According to HSE06, VRuTe3 (R-3) (remark: doubtful: the cell and its end members may not have kept one structure) has a mixing energy relative to Ru2Te3 and V2Te3 in the R-3 structure of 11.69 meV/atom.